DFT results

Ca2Rh2GeSi (space group P4mm)
functional: DFT (r2SCAN)
resistivity–mean free path product along the worst axis: 19.6 ×10⁻¹⁶ Ω m²

calcium gallium germanide Ca8Ga2Ge (space group C2/m)
functional: DFT (r2SCAN)
resistivity–mean free path product along the worst axis: 57.4 ×10⁻¹⁶ Ω m²
degree of spin polarization of the current: 71 %

tantalum palladium boride TaPdB (space group Cmcm)
functional: DFT (r2SCAN)
resistivity–mean free path product along the worst axis: 30.8 ×10⁻¹⁶ Ω m²

Mo-Zn compound MoZn13 (space group C2/m)
functional: DFT (r2SCAN)
resistivity–mean free path product along the worst axis: 34.0 ×10⁻¹⁶ Ω m²

Sc3Au4Al2 (space group C2/m)
functional: DFT (r2SCAN)
resistivity–mean free path product along the worst axis: 25.3 ×10⁻¹⁶ Ω m²

Sr-Mg-In-Al compound Sr2Mg3In4Al (space group P-4m2)
functional: DFT (r2SCAN)
resistivity–mean free path product along the worst axis: 53.1 ×10⁻¹⁶ Ω m²

lithium copper platinum oxide LiCuPtO4 (space group Imma)
functional: r²SCAN+U
resistivity–mean free path product along the worst axis: 72.7 ×10⁻¹⁶ Ω m²
degree of spin polarization of the current: 100 %

Ti4Se5S (space group C2/m)
functional: DFT (r2SCAN)
resistivity–mean free path product along the worst axis: 95.1 ×10⁻¹⁶ Ω m²